Simulation summary

Crystal & Symmetry & System & Method & Remark & Separation of the neighboring tungsten atoms pulled apart most under tensile loading to 22.5% strain [Å] & Separation of the neighboring tungsten atoms pulled apart most under tensile loading to 25% strain [Å] & Separation of the neighboring tungsten atoms pulled apart most under tensile loading to 27.5% strain [Å] & Separation of the neighboring tungsten atoms pulled apart most under tensile loading to 30% strain [Å] & Separation of the neighboring tungsten atoms pulled apart most under tensile loading to 32.5% strain [Å] & Separation of the neighboring tungsten atoms pulled apart most under tensile loading to 35% strain [Å] \\
\hline
W & Im-3m & in tension along [110], other stresses relaxed & r2SCAN meta-GGA & past the first instability in r2SCAN & 3.134 & 3.179 & 3.224 & 3.269 & 3.316 & 3.363 \\